r2SCAN + a Boltzmann size-effect model predicts that LaCu2 [P6/mmm] ((0001) top surface, current along [11-20], single crystal with fully diffuse surfaces) (remark: not checked against measurements; its bulk resistivity comes from a calculation that missed its lab check) has a resistivity of a 5 nm wide square wire at 295 K of 31.2 μΩ cm, a resistivity of a 10 nm wide square wire at 295 K of 23.8 μΩ cm and a resistivity of a 20 nm wide square wire at 295 K of 20.0 μΩ cm.

r2SCAN + a Boltzmann size-effect model predicts that Pt7Cu [Fm-3m] ((001) top surface, current in that plane and perpendicular to [110], single crystal with fully diffuse surfaces) (remark: not checked against measurements; its bulk resistivity comes from a calculation that missed its lab check) has a resistivity of a 5 nm wide square wire at 295 K of 17.7 μΩ cm, a resistivity of a 10 nm wide square wire at 295 K of 14.1 μΩ cm and a resistivity of a 20 nm wide square wire at 295 K of 12.0 μΩ cm.

r2SCAN + a Boltzmann size-effect model predicts that FeB-type HfSi [Pnma] ((100) top surface, current along [010], single crystal with fully diffuse surfaces) (remark: not checked against measurements; its bulk resistivity comes from a calculation that missed its lab check) has a resistivity of a 5 nm wide square wire at 295 K of 70.4 μΩ cm, a resistivity of a 10 nm wide square wire at 295 K of 44.1 μΩ cm and a resistivity of a 20 nm wide square wire at 295 K of 30.4 μΩ cm.

r2SCAN + a Boltzmann size-effect model predicts that SrAg5 [P6/mmm] ((10-10) top surface, current along [0001], single crystal with fully diffuse surfaces) (remark: not checked against measurements; its bulk resistivity comes from a calculation that missed its lab check) has a resistivity of a 5 nm wide square wire at 295 K of 16.9 μΩ cm, a resistivity of a 10 nm wide square wire at 295 K of 10.6 μΩ cm and a resistivity of a 20 nm wide square wire at 295 K of 7.49 μΩ cm.

r2SCAN + a Boltzmann size-effect model predicts that AlB2-type MgB2 [P6/mmm] ((0001) top surface, current in that plane and perpendicular to [11-20], single crystal with fully diffuse surfaces) (remark: not checked against measurements; its bulk resistivity comes from a calculation that missed its lab check) has a resistivity of a 5 nm wide square wire at 295 K of 22.8 μΩ cm, a resistivity of a 10 nm wide square wire at 295 K of 15.2 μΩ cm and a resistivity of a 20 nm wide square wire at 295 K of 11.0 μΩ cm.

r2SCAN + a Boltzmann size-effect model gives NiAs-type IrSn [P63/mmc] (averaged over orientations, single crystal with fully diffuse surfaces) (remark: not checked against measurements; its bulk resistivity comes from a calculation that missed its lab check) a resistivity of a 5 nm wide square wire at 295 K of 34.1 μΩ cm, a resistivity of a 10 nm wide square wire at 295 K of 22.3 μΩ cm, a resistivity of a 20 nm wide square wire at 295 K of 16.3 μΩ cm and a resistivity of a 50 nm wide square wire at 295 K of 12.7 μΩ cm.

r2SCAN + a Boltzmann size-effect model gives LiC6 [P6/mmm] (averaged over orientations, single crystal with fully diffuse surfaces) (remark: not checked against measurements; its bulk resistivity comes from a calculation that missed its lab check) a resistivity of a 5 nm wide square wire at 295 K of 53.9 μΩ cm, a resistivity of a 10 nm wide square wire at 295 K of 30.8 μΩ cm, a resistivity of a 20 nm wide square wire at 295 K of 18.8 μΩ cm and a resistivity of a 50 nm wide square wire at 295 K of 11.3 μΩ cm.

r2SCAN + a Boltzmann size-effect model gives NiSi [Pmmn] ((110) top surface, current along [1-10], single crystal with fully diffuse surfaces, with the a axis shorter than b) (remark: not checked against measurements; its bulk resistivity comes from a calculation that missed its lab check) a resistivity of a 5 nm wide square wire at 295 K of 37.0 μΩ cm, a resistivity of a 10 nm wide square wire at 295 K of 24.3 μΩ cm and a resistivity of a 20 nm wide square wire at 295 K of 17.6 μΩ cm.